First-principles data

HSE06+D3(BJ) gives monoclinic Nb2TaS6 (space group Cm) a DOS near EF (about ±0.4 eV) of 0.568 states/eV per atom, a maximum zone-centre vibrational frequency of the computational cell of 416.9 1/cm and an enthalpy of mixing ΔH_mix from the R3m end members TaS2 and NbS2 of -1.091 meV/atom.
r2SCAN gives TiZrBi (space group I4/mmm) a DOS near EF (about ±0.4 eV) of 1.023 states/eV per atom.
When MnPt (P4/mmm) is measured, the ordered moment is 4.3 μB (for Mn, atomically ordered). r2SCAN predicts that MnPt (space group Pmma) has a DOS near EF (about ±0.4 eV) of 0.379 states/eV per atom, a maximum zone-centre vibrational frequency of the computational cell of 236.8 1/cm and a max. atomic spin moment ms of 4.098 μ_B.
LDA+U predicts that La3FeO (space group Pm-3m) has a DOS near EF (about ±0.4 eV) of 1.136 states/eV per atom, a spin polarization around the Fermi energy of -26.08 % and a max. atomic spin moment ms of 3.543 μ_B.